First-principles data

At the harmonic transition-state theory on optB88-vdW//rev-vdW-DF2 level, the reaction CH3CH2I* → CH2CH2I* + H* on Ir(111) precovered with 2.9 CH2CHCH2 per nm² (1.03 nm² cell) (remark: the same calculation in rev-vdW-DF2 missed its lab check on clean surfaces' barriers; the layer rearranges into a higher form than its reference, and a lower one may exist; any barrier to entering the layer is left out; further bonds break past the saddle) shows a log10 of the reactive uptake coefficient at 300 °C, excluding site blocking by the layer of -0.2.